Calculated properties

DFT-HSE06 gives the (110) surface of Sc2IrCo (Fm-3m) (11.1 Å film) a D(E) averaged from about 0.2 eV below to about 0.2 eV above E_F of 0.365 states/eV per atom, a spin polarization near the Fermi level of 7.22 % and a highest spin magnetic moment among all atomic sites of 1.732 μ_B. DFT-r2SCAN gives the (001) surface of Hf2IrPd (C2/m) (13.3 Å film) a D(E) averaged from about 0.2 eV below to about 0.2 eV above E_F of 0.703 states/eV per atom. HSE03 gives the (110) surface plane of Ag2Au3Ba3 (Cmcm) (8.8 Å thick layer) (remark: doubtful: it includes the strain energy of another functional's geometry) a specific surface energy of 0.53 J m⁻². DFT-r2SCAN predicts that a neutral Ge-on-Sn antisite (site 3 of 3) in Sn3GeO8 (Cm) (36-atom cell) has a calculated largest eigenvalue gap in the neighborhood of the Fermi level of 2.504 eV and a calculated gap between the highest occupied and lowest unoccupied levels of 2.504 eV. DFT (LDA) gives Ba3Sr2Pd (Immm) (remark: doubtful: it includes the strain energy of another functional's geometry) a formation energy from the elements of -0.14 eV/atom. PET-OMat-S (machine-learned potential) predicts that cadmium germanium nitride (Pna21) has a volume of 13.6 A^3/atom. r²SCAN+rVV10 predicts that a Pb atom occupying a Ga lattice site (Pb(Ga)) (5-fold site) in AlCa2Ga3Zn4 (C222) (1-in-9 replacement) has a D(E) averaged from about 0.4 eV below to about 0.4 eV above E_F of 0.296 states/eV per atom. HSE06+D3(BJ) predicts that a neutral Ca vacancy in CaOBr (C2/m) (24-atom cell) has a calculated largest eigenvalue gap in the neighborhood of the Fermi level of 3.287 eV, a calculated gap between the highest occupied and lowest unoccupied levels of 0.274 eV, a net spin magnetisation per cell of 2 μ_B and a highest spin magnetic moment among all atomic sites of 0.350 μ_B. DFT-PBEsol predicts that a Pt atom occupying a Ru lattice site (Pt(Ru)) in Cl5IRu2 (Amm2) (1-in-8 replacement) (remark: doubtful: it includes the strain energy of another functional's geometry) has a substitutional energy of 0.65 eV. DFT-PBEsol predicts that MgBe3Ge4P8 (C2) has a volume of 18.4 A^3/atom. r²SCAN+SOC gives the (001) surface plane of Ga2SrZn (Cmcm) (10.1 Å thick layer) a vacuum work function of 4.03 eV. DFT-HSE06 predicts that the (100) surface plane of AlGa3La (I4mm) (11.2 Å thick layer) has a D(E) averaged from about 0.2 eV below to about 0.2 eV above E_F of 0.265 states/eV per atom. DFT-r2SCAN gives the (110) surface plane of HfIr2Mg (P4/mmm) (11.4 Å thick layer) a mean nearest-neighbor separation of 2.700 Å, a vertical distance between the film's topmost and bottommost nuclei of 9.522 Å and a smallest interatomic separation of 2.622 Å. DFT-HSE06 predicts that the (100) surface of SrNi2P2 (I4/mmm) (3.9 Å film) has a calculated smallest valence-to-conduction band gap at the same k-point of 0.889 eV. DFT-PBEsol predicts that Br substituting for Te (site 4 of 4) in Zn2SeTe (P3m1) (1 in 12) has a calculated largest eigenvalue gap in the neighborhood of the Fermi level of 0.516 eV and a calculated gap between the highest occupied and lowest unoccupied levels of 0.000 eV. In experiments on undoped ZnSe0.5Te0.5 (alloy, F-43m), the band gap is 2.12 eV. MACE-MPA-0 (machine-learned potential) gives Ag3Sc2 (I4/mmm) a stiffness matrix element C44 of 50.27 GPa and a Poisson's ratio ν_H in the Hill approximation of 0.304. DFT-r2SCAN gives Rh substituting for V in B-V2O5 (C2/c) (12.5% Rh) a cell parameter a of 12.03 Å, a length of lattice vector b of 4.646 Å, a length of lattice vector c of 5.281 Å, an average nearest-neighbor distance at the 3-coordinate dopant site of 1.906 Å and a ΔV/V (per-atom volumes) of 0.798 %. DFT-PBEsol gives a neutral vacant Rh site (Va(Rh)) in Al3NiPtRh (P4mm) (pure-element reservoirs, 24-atom supercell) (remark: doubtful) a formation enthalpy of 2.19 eV. LAK gives neutral antisite Se on the Mo sublattice (Se(Mo)) (site 1 of 2) in a sheet of Mo2Se6W (periodic cell with 27 atoms) an IP of 4.86 eV. DFT-PBEsol predicts that Co2Hf3Zr (Pmc21) has a D(E) averaged from about 0.4 eV below to about 0.4 eV above E_F of 0.763 states/eV per atom. DFT-HSE06 gives a Cu atom occupying a Hg lattice site (Cu(Hg)) (site 1 of 2) in AgHg2InS4 (Cm) (1-in-8 replacement) a calculated largest eigenvalue gap in the neighborhood of the Fermi level of 0.600 eV. DFT-r2SCAN predicts that O3OsTl (R-3) (remark: doubtful: it includes the strain energy of another functional's geometry) has a formation energy from the elements of -0.96 eV/atom. DFT-PBEsol predicts that the (110) surface of In2PAs (P4/mmm) (13.9 Å film) has a D(E) averaged from about 0.2 eV below to about 0.2 eV above E_F of 0.649 states/eV per atom. DFT-PBEsol predicts that the (100) surface of Al2PAs (Pmn21) (3.9 Å film) has an IP of 5.86 eV.